DFT results

According to LAK on r²SCAN geometries, an O atom (bonded to 2 In and 1 Ga; 3.97 Å from the defect) at interstitial H (charge -1; as a hydroxyl; nearest metals Zn at 2.5 Å, In at 2.9 Å, Ga at 3.3 Å, Ga at 3.4 Å and Zn at 3.6 Å) in underdense amorphous InGaZnO$_4$ of density 4.75 g/cm³ (remark: such values missed their lab check; a learned potential made the glass; it may ionize in a larger cell; metals trap two of the electrons, and in HSE06 such forms are almost never as stable as charge +1) has a C_Q(¹⁷O) of 4.42 MHz.